GFN1-xTB (tight binding) predicts that Sn3Si (P63mc) has a lowest optical-branch frequency at the BZ center (negative for an imaginary mode) of 19.04 1/cm.
MACE-MPA-0+D3(BJ) (machine-learned potential) predicts that Au2ClI (P4mm) has a lowest optical-branch frequency at the BZ center (negative for an imaginary mode) of -62.03 1/cm.
PET-MAD-S 1.6 (machine-learned potential) gives YSc (P-6m2) ((0001) in-plane biaxial strain of -1.2%) a lowest optical-branch frequency at the BZ center (negative for an imaginary mode) of 108.5 1/cm.
LDA predicts that ZnSnN₂ (P3m1) has a lowest optical-branch frequency at the BZ center (negative for an imaginary mode) of 91.94 1/cm.
PET-OMat-S (machine-learned potential) gives NbTiCoSi₂ (I-4m2) a lowest optical-branch frequency at the BZ center (negative for an imaginary mode) of 82.58 1/cm.
PET-MAD-S 1.6 (machine-learned potential) predicts that MgCu₂TiTe₄ (I-4) has a lowest optical-branch frequency at the BZ center (negative for an imaginary mode) of 49.79 1/cm.
PBEsol gives PbGeZrTiO₆ (Pmm2) a lowest optical-branch frequency at the BZ center (negative for an imaginary mode) of -110.9 1/cm.
MACE-MPA-0+D3(BJ) (machine-learned potential) gives PtS₂ (P-3m1) (under uniaxial strain of -1.5% in the [11-20] direction) (remark: doubtful: it relaxed to a cell whose proportions differ from the given one's by over 8%) a lowest optical-branch frequency at the BZ center (negative for an imaginary mode) of 277.8 1/cm.
PBEsol predicts that 2H-GaP ((0001) in-plane biaxial strain of -0.75%) has a lowest optical-branch frequency at the BZ center (negative for an imaginary mode) of 74.24 1/cm, an ε_∞ (isotropic average) of 10.33 and a directionally averaged long-wavelength refractive index of 3.215. As measured, unstrained GaP (cubic, F-43m) has an electronic permittivity of 9.11. As measured, unstrained GaP (sphalerite, F-43m) has a refractive index of 3.37.
PBE predicts that 2H-Si₀.₅Ge₀.₅ (biaxially strained by +2.4% in the (10-10) plane, cell otherwise fixed) has a lowest optical-branch frequency at the BZ center (negative for an imaginary mode) of 76.38 1/cm.
LDA predicts that ordered CuSe₀.₅Te₀.₅ (P-6m2) (under uniaxial strain of +1.6% in the [0001] direction) has a lowest optical-branch frequency at the BZ center (negative for an imaginary mode) of 98.81 1/cm.
LDA predicts that LiNiF4 (Cmmm) has a lowest optical-branch frequency at the BZ center (negative for an imaginary mode) of 42.64 1/cm.